a-Ag₁₁Se₈₉ | r2SCAN+rVV10 (remark: a learned potential made the glass) | density 4.870 g/cm³ | Young's modulus 17.9 GPa | mean coordination 2.57 | mean bond length 2.481 Å | formation energy 0.0841 eV/atom
amorphous Ge16Te84 | r2SCAN+rVV10 (remark: a learned potential made the glass) | density 5.526 g/cm³ | Young's modulus 19.1 GPa | mean coordination 2.47 | mean bond length 2.741 Å | formation energy 0.0912 eV/atom
a-Ge₃₄P₁₁Se₂₀Te₃₅ | r2SCAN+rVV10 (remark: a learned potential made the glass) | density 4.852 g/cm³ | Young's modulus 23.1 GPa | mean coordination 2.79 | mean bond length 2.530 Å | formation energy 0.00154 eV/atom
a-In₂O₃-SnO₂-SiO₂-Al₂O₃ (37.4 mol% SnO₂, 18.7 mol% SiO₂ and 6.5 mol% Al₂O₃, balance In₂O₃) | r2SCAN+rVV10 (remark: a learned potential made the glass) | density 5.936 g/cm³ | Young's modulus 111 GPa | mean coordination of the cations 5.40 | mean bond length 2.053 Å | formation energy -2.07 eV/atom
amorphous Si57P30Ca13 oxide | r2SCAN+rVV10 (remark: a learned potential made the glass) | density 2.362 g/cm³ | Young's modulus 52.5 GPa | mean coordination of the cations 4.24 | mean bond length 1.724 Å | formation energy -2.80 eV/atom
a-Sn₀.₅₁In₀.₄₉O₁.₇₅₅ | r2SCAN+rVV10 (remark: a learned potential made the glass) | density 6.697 g/cm³ | Young's modulus 115 GPa | mean coordination of the cations 5.75 | mean bond length 2.106 Å | formation energy -1.77 eV/atom
amorphous B45Al32P23 oxide | r2SCAN+rVV10 (remark: a learned potential made the glass) | density 2.280 g/cm³ | Young's modulus 51.7 GPa | mean coordination of the cations 3.69 | mean bond length 1.558 Å | formation energy -2.70 eV/atom
a-Hf₀.₆Al₀.₂Zr₀.₁₄Si₀.₀₆OxNy (N/(N+O) = 0.49) | r2SCAN+rVV10 (remark: a learned potential made the glass) | density 7.943 g/cm³ | Young's modulus 174 GPa | mean coordination of the cations 5.47 | mean bond length 2.079 Å | formation energy -2.55 eV/atom
amorphous Ba34Zr8Te58 oxide | r2SCAN+rVV10 (remark: a learned potential made the glass) | density 5.280 g/cm³ | Young's modulus 37.5 GPa | mean coordination of the cations 5.20 | mean bond length 2.375 Å | formation energy -1.98 eV/atom
a-As₁₁Ge₃₂Sn₁₄Te₄₃ | r2SCAN+rVV10 (remark: a learned potential made the glass) | density 5.665 g/cm³ | Young's modulus 30.3 GPa | mean coordination 3.04 | mean bond length 2.733 Å | formation energy 0.0156 eV/atom
a-N₃₄W₆₆ | r²SCAN (remark: a learned potential made the glass) | density 15.76 g/cm³ | mean coordination 9.42 | mean bond length 2.628 Å | formation energy 0.0705 eV/atom
a-Si₀.₄Y₀.₃₂Al₀.₂₈OxNy (N/(N+O) = 0.13) | r2SCAN+rVV10 (remark: a learned potential made the glass) | density 3.621 g/cm³ | Young's modulus 112 GPa | mean coordination of the cations 4.89 | mean bond length 1.982 Å | formation energy -3.07 eV/atom
a-Zn₀.₅In₀.₃₉Sn₀.₁₁O₁.₃₀₅ | r2SCAN+rVV10 (remark: a learned potential made the glass) | density 6.265 g/cm³ | Young's modulus 104 GPa | mean coordination of the cations 4.92 | mean bond length 2.071 Å | formation energy -1.66 eV/atom
amorphous Ta45Ti37Hf18 oxide | r2SCAN+rVV10 (remark: a learned potential made the glass) | density 6.689 g/cm³ | Young's modulus 98.8 GPa | mean coordination of the cations 5.67 | mean bond length 1.978 Å | formation energy -3.23 eV/atom
a-As₀.₅Se₀.₅ | r2SCAN+rVV10 (remark: a learned potential made the glass) | density 4.455 g/cm³ | Young's modulus 16.9 GPa | mean coordination 2.50 | mean bond length 2.442 Å | formation energy -0.00904 eV/atom
a-Y₂O₃-ZrO₂-HfO₂ (27.4 mol% Y₂O₃ and 17.8 mol% HfO₂, balance ZrO₂) | r2SCAN+rVV10 (remark: a learned potential made the glass) | density 5.977 g/cm³ | Young's modulus 134 GPa | mean coordination of the cations 6.47 | mean bond length 2.207 Å | formation energy -3.77 eV/atom
Fe₆₃Nb₁₄Ni₂₃ metallic glass | r²SCAN (remark: a learned potential made the glass) | density 8.147 g/cm³ | mean coordination 12.7 | mean bond length 2.627 Å | formation energy 0.0763 eV/atom
a-Al₂O₃-TiO₂ (33.3 mol% Al₂O₃, balance TiO₂) | r2SCAN+rVV10 (remark: a learned potential made the glass) | density 3.682 g/cm³ | Young's modulus 150 GPa | mean coordination of the cations 5.30 | mean bond length 1.895 Å | formation energy -3.26 eV/atom
amorphous Al46Ba20Mg19Si15 oxynitride with 16% N | r2SCAN+rVV10 (remark: a learned potential made the glass) | density 3.688 g/cm³ | Young's modulus 102 GPa | mean coordination of the cations 4.88 | mean bond length 2.150 Å | formation energy -2.83 eV/atom
a-SiO₂-MgO-P₂O₅ (30.4 mol% MgO and 4.7 mol% P₂O₅, balance SiO₂) | r2SCAN+rVV10 (remark: a learned potential made the glass) | density 2.528 g/cm³ | Young's modulus 71.1 GPa | mean coordination of the cations 4.19 | mean bond length 1.743 Å | formation energy -2.90 eV/atom
a-Hf₀.₆₇Y₀.₃₃OxNy (N/(N+O) = 0.22) | r2SCAN+rVV10 (remark: a learned potential made the glass) | density 8.147 g/cm³ | Young's modulus 134 GPa | mean coordination of the cations 6.04 | mean bond length 2.183 Å | formation energy -3.29 eV/atom
a-As₁₆Ge₇Se₇₇ | r2SCAN+rVV10 (remark: a learned potential made the glass) | density 4.283 g/cm³ | Young's modulus 13.8 GPa | mean coordination 2.31 | mean bond length 2.394 Å | formation energy -0.0195 eV/atom
amorphous Zr36Ir26Cu21Ta17 | r²SCAN (remark: a learned potential made the glass) | density 11.88 g/cm³ | mean coordination 12.1 | mean bond length 2.924 Å | formation energy -0.396 eV/atom
a-MgO-ZnO-Ga₂O₃-HfO₂ (32.8 mol% ZnO, 21.5 mol% HfO₂ and 13 mol% Ga₂O₃, balance MgO) | r2SCAN+rVV10 (remark: a learned potential made the glass) | density 5.749 g/cm³ | Young's modulus 113 GPa | mean coordination of the cations 4.76 | mean bond length 2.001 Å | formation energy -2.52 eV/atom
a-Si₀.₅₆Al₀.₄₄OxNy (N/(N+O) = 0.35) | r2SCAN+rVV10 (remark: a learned potential made the glass) | density 2.908 g/cm³ | Young's modulus 160 GPa | mean coordination of the cations 4.17 | mean bond length 1.754 Å | formation energy -2.32 eV/atom
B₁₁Co₄₄Fe₃₀Hf₁₅ metallic glass | r²SCAN (remark: a learned potential made the glass) | density 9.679 g/cm³ | mean coordination 12.1 | mean bond length 2.578 Å | formation energy -0.0382 eV/atom
a-SnO₂-ZnO-SiO₂ (22 mol% ZnO and 21 mol% SiO₂, balance SnO₂) | r2SCAN+rVV10 (remark: a learned potential made the glass) | density 5.415 g/cm³ | Young's modulus 108 GPa | mean coordination of the cations 5.12 | mean bond length 1.975 Å | formation energy -1.97 eV/atom
a-ZnO-Ga₂O₃-SnO₂ (16.3 mol% Ga₂O₃ and 11.6 mol% SnO₂, balance ZnO) | r2SCAN+rVV10 (remark: a learned potential made the glass) | density 5.607 g/cm³ | Young's modulus 100 GPa | mean coordination of the cations 4.44 | mean bond length 1.970 Å | formation energy -1.72 eV/atom
a-Al₀.₇₂Sc₀.₂₈O₁.₅ | r2SCAN+rVV10 (remark: a learned potential made the glass) | density 3.359 g/cm³ | Young's modulus 151 GPa | mean coordination of the cations 4.99 | mean bond length 1.913 Å | formation energy -3.38 eV/atom
a-SiO₂-CaO-B₂O₃ (30.4 mol% CaO and 4.7 mol% B₂O₃, balance SiO₂) | r2SCAN+rVV10 (remark: a learned potential made the glass) | density 2.561 g/cm³ | Young's modulus 65.0 GPa | mean coordination of the cations 4.55 | mean bond length 1.913 Å | formation energy -3.06 eV/atom
a-SiO₂-ZrO₂-Al₂O₃ (41.2 mol% ZrO₂ and 3.1 mol% Al₂O₃, balance SiO₂) | r2SCAN+rVV10 (remark: a learned potential made the glass) | density 3.528 g/cm³ | Young's modulus 86.8 GPa | mean coordination of the cations 4.83 | mean bond length 1.878 Å | formation energy -3.22 eV/atom
a-Ge₂₄Sb₃₈Se₃₈ | r2SCAN+rVV10 (remark: a learned potential made the glass) | density 5.320 g/cm³ | Young's modulus 28.8 GPa | mean coordination 2.95 | mean bond length 2.632 Å | formation energy -0.0539 eV/atom